Within r²SCAN ΔSCF on r²SCAN+rVV10 geometries, a surface Ga atom (bonded to 3 O, and to N of the adsorbate; 1.1 Å below the adsorbate-free surface's top heavy atom) beside reacted SiH2(NEt2)2 (turned into C8H23N2Si (with H from the slab, on Ga and O)) on am-InGaZnO₄ with a surface OH concentration of 6.9 per nm² (at a coverage of 0.43/nm²) (remark: its lab check passed, but had no case like this; one small patch, and a learned potential made the glass; the surface is metastable, as it has a lower form; its calibration, in a metal, may not carry over; other products may be lower) is found to have a core-level Ga 2p3/2 binding energy (from the vacuum level of the adsorbate-free surface, calibrated to one measured line) of 1122.18 eV.